* TeAsBr (space group P21/m): rev-vdW-DF2 formation energy -0.34 eV/atom
* CrGa (space group Pm-3m), +1.6% strain applied along the [111] axis: WC theoretical band gap 0.00 eV
* As2BaHfO8 (space group P-3m1), constrained to the BaHfP2O8 lattice: PBEsol electron effective mass 0.48 m_e
* Ni2O3Sr (space group Cmmm): r²SCAN formation energy -1.64 eV/atom
* CuInNi2Sn4 (space group P-3m1): v2-sregTM density of states within about 0.2 eV of the Fermi level 0.422 states/eV per atom
* Ca2IrAlO6 (space group C2/m): TPSS magnetic moment 0.00 μB/atom
* Bi2GeSb2Te7 (space group P-3m1): r²SCAN theoretical smallest direct gap 0.554 eV
* Ge2Si3 (space group Imma), -1% biaxial strain in the (010) plane: HSE06 theoretical smallest direct gap 0.852 eV